Simulation summary

Within HSE06-D3(BJ)//r2SCAN+rVV10, the reaction O-H* + Si2Cl6 + NMe3 → O-Si(SiCl3)Cl2* + NMe3·HCl (first ligand exchange; SiCl3 = trichlorosilyl) on α-cristobalite SiO2(101) with 4.9 single silanols per nm² (1.63 nm² cell) is found to have a theoretical band gap of the thin slab before the reaction step (surface states included) of 7.75 eV, a highest occupied orbital energy E_HOMO of the unreacted slab (vacuum level at zero) of -9.20 eV and a lowest unoccupied eigenvalue of the slab prior to the step (E_vac = 0) of -1.44 eV.